According to HSE06 on r2SCAN+rVV10 geometries, Zn/Hf co-substituted wurtzite GaN with cation-site fractions of 16.7% Zn and 16.7% Hf ((0001)-oriented film at 0% epitaxial strain, biaxial, one Ga32Zn8Hf8N48 special quasirandom structure, uniform switching through the hexagonal layered (h-BN-type) phase) (remark: not checked against measurements) has a switching barrier Eb of 381.2 meV per formula unit.
At the r2SCAN level, an In atom (bonded to 6 O; 3.71 Å from the defect) at an O vacancy holding two H (charge 0; as two H on metals; the missing O was bonded to 2 In and 2 Zn; nearest metals In at 2.2 Å, In at 2.2 Å, Zn at 2.4 Å, Zn at 3.1 Å and Zn at 3.1 Å) in In-Ga-Zn oxide (amorphous, 2:1:3 metal atomic ratio) (remark: such values missed their lab check, which had only other elements; a learned potential made the glass; the sign means little, as η is near 1) shows a ¹¹⁵In quadrupolar coupling constant C_Q of -228 MHz and an asymmetry parameter η of the electric field gradient tensor of 0.90.
According to r2SCAN+rVV10, NO adsorbed on aminated monoclinic HfO2(001), with 3.8 bridging NH2 and 3.8 bridging OH per nm² (coverage 0.95 per nm², intact) (remark: not checked against measurements; the surface is metastable, as it has a lower form) has an E_ads (negative for stable adsorption) of -0.46 eV.
According to r2SCAN, a Ga atom (bonded to 4 O; 2.93 Å from the defect) at an O vacancy holding one H (charge +1; as H on metal; the missing O was bonded to 3 Ga; nearest metals Ga at 1.6 Å, Ga at 2.0 Å, Ga at 3.0 Å, Ga at 3.1 Å and Zn at 3.3 Å) in amorphous GaZnO_x (Ga/Zn = 5/1) (remark: not checked against measurements; a learned potential made the glass; includes a lasting rearrangement of the glass; without the cell's charged background, about 0.2 eV higher per unit of positive charge; with the core hole its sign may differ) has an initial-state ΔBE(Ga 1s) vs. the Ga mean in the defect-free film of 0.05 eV and a ΔEB(Ga 1s, initial state) with respect to the same site in the defect-free cell of 0.07 eV.
According to PBEsol, wurtzite ZnO with Li on 8.33% of the cation sites and Al on 8.33% of the cation sites (stress-free, one quasi-random Zn40Li4Al4O48 cell, lowest unconstrained path found for polarization reversal in 48 formula units) (remark: not checked against measurements) has a switching barrier Eb of 44.0 meV per formula unit.
According to HISS, an Al dangling bond (backed by three N) with Mg in place of the Al near the interface of Si3N4 on the polar faces of Al0.25Ga0.75N (0.7 Å into the Al0.25Ga0.75N from interface 1, the metal face, (0001), of Al0.25Ga0.75N against Si3N4) (remark: one site in one model; a hybrid's energy for a metal is a doubtful reference; not checked against measurements) has a passivation reaction energy (negative if exothermic) exchanging atoms with hcp Mg and fcc Al (Fermi level at mid-gap of Al0.25Ga0.75N) of 0.82 eV.
According to r2SCAN, the N-N pair (NSe–NSe) in 2H-WSe2 (2H polytype, at the measured lattice, charge 0, Cs symmetry, local vibrational mode: the 2nd highest of 8, shared by the defect's N and N) has a fractional contribution to the mode's kinetic energy from the defect's other nitrogen atom of 0.53, a fractional contribution of one of the defect's two nitrogen atoms to the kinetic energy of the mode of 0.42 and an inclination to the c axis of the motion of the other atom of the defect's nitrogen pair of 22 degrees.
According to HSE06-D3(BJ)//r2SCAN+rVV10, the etch step (*Si)GeCl3 + *Ge-Cl → *Si + *Ge + GeCl4(g) (GeCl4 leaving, with a neighbour's Cl; once the site has reacted with 2 Cl2) on (100)-oriented Si0.5Ge0.5 with a 2×1 surface whose dimer atoms each carry one Cl (at the Ge that starts bonded to Cl at 2.18, Cl at 2.18, Cl at 2.19, Cl at 2.78 and Si at 2.53 Å, whose 2.53 Å bond breaks, 1.22 nm² cell) (remark: not checked against measurements; includes the strain of a crowded layer; may include the relief of strain in an etched pit; one random arrangement of the alloy) has a reaction energy to the adsorbed final state, before desorption of -0.72 eV.
At the r2SCAN level, the Cr-Zn pair (Cr(i)–Zn(Si)) in diamond cubic Si (Fd-3m) (global-minimum configuration found for each charge state) shows a lowest principal value of the force dipole tensor at defect charge q = 0 (positive when it dilates the crystal) of 1.1 eV, a second-largest principal component of the elastic dipole tensor for charge state 0 (positive if the defect expands the lattice) of 4.7 eV and a maximum eigenvalue of the elastic dipole tensor Pij for q = 0 (positive = expansive) of 7.6 eV.
At the PBEsol on HSE06 geometries level, the Sc-P pair (ScSi–PC) in 4H-SiC (4H polytype, charge +1, spin 1/2, on the quasi-cubic site of C and the quasi-cubic site of Si, about Cs symmetry, nucleus: Si with 4 C at 1.84 to 1.94 Å, 1.91 Å from the atom with the most spin) (remark: the isotropic part lacks core polarization) shows an isotropic HFCC of ²⁹Si of 10.6 MHz and a ²⁹Si dipolar hyperfine coupling T (A∥ = a_iso + 2T) of 0.24 MHz.
At the BEEF-vdW on rev-vdW-DF2 geometries level, an ordered monolayer of the silanetriol C6H8O3Si (O-H* + R-Si(OH)3 → O-Si(OH)2R* + H2O, R = phenyl) on α-quartz SiO2(10-10) with 7.6 vicinal silanols per nm² (3.82 molecules per nm², 2 per cell) (remark: not checked against measurements; the silanes aren't cross-linked) shows a per-molecule reaction energy ΔEr (from the uncoated surface and gaseous reactant, ΔEr < 0 favorable) of -0.38 eV.
According to collision-limit rate theory on ωB97M-V//ωB97X-D3(BJ), the protonolysis reaction RuHCl(CO)3(g) + H2(g) → RuH2(CO)3(g) + HCl(g) (remark: this method missed its lab check on rates; no saddle was found, and the real rate may be far lower) has a log10 k∞ at 100 °C (upper limit, k∞ in cm³ molecule⁻¹ s⁻¹) of -19.1, a log10 k∞ at 200 °C (upper limit, k∞ in cm³ molecule⁻¹ s⁻¹) of -16.7, a log10 k∞ at 300 °C (upper limit, k∞ in cm³ molecule⁻¹ s⁻¹) of -15.1 and a log10 k∞ at 400 °C (upper limit, k∞ in cm³ molecule⁻¹ s⁻¹) of -14.0.
According to r2SCAN, substitutional P (for Al) at the NiAl/wurtzite-AlN (110)/(000-1) coincidence interface, AlN N-terminated (one solute atom per 0.93 nm², with AlN strained 3.7% and -2.7% to fit a 8:11 surface-cell match at 12.4° rotation) (remark: not checked against measurements; an idealized interface, with no sites tried inside the AlN) has a min E_seg vs. substitutional solute in bulk NiAl (E_seg < 0: segregation favored) of -1.16 eV.
At the LC-ωPBE-D3(BJ)/SMD//B3LYP-D4 level, the aqueous oxidation of the Ge-Ge bond of GeH-Ge at a corner of a ten-atom cage cut from germanium and capped with H, as on a (111) face (a cluster model of germanium) by HO2⁻ (3 additional explicit water molecules, 1 M etchant, single-step oxidation, alternative to the lowest pathway found) (remark: this method missed its lab check; ωB97M-V's barriers for Ge and SiGe are far above those from measured etch rates) shows a maximum Gibbs energy rise from the reactants or any minimum to a later transition state at 25 °C of 156.5 kJ mol⁻¹.
According to HSE06 on r2SCAN geometries, an In atom (neighbours O at 2.12, 2.16, 2.16 and 2.20 Å; H at 1.82 Å; nearest metal In at 3.24 Å; 1.82 Å from the defect) at an O vacancy holding two H (charge 0; as two H on metals; the missing O was bonded to 4 In; nearest metals In at 1.7 Å, In at 2.4 Å, In at 2.4 Å, In at 2.8 Å and Zn at 3.7 Å) in amorphous InZnO_x (In/Zn = 2/1) (remark: such values missed their lab check, which had only other elements; a learned potential made the glass; includes a lasting rearrangement of the glass) has a ¹¹⁵In quadrupolar coupling constant C_Q of 204 MHz and an asymmetry parameter η of the electric field gradient tensor of 0.66.
At the HSE06 ΔSCF on r2SCAN+rVV10 geometries level, a surface Ti atom (bonded to 5 O, and to O of the adsorbate; 1.6 Å below the adsorbate-free surface's top heavy atom) beside intact adsorbed BuOH on hydroxylated anatase TiO2(001), with 4.7 terminal OH per nm² (coverage 0.78 per nm²) (remark: the real surface's full reconstruction is left out; less sure for a transition metal in a compound) shows a binding energy offset of the titanium 2p3/2 photoemission peak from the substrate's own peak of 0.01 eV.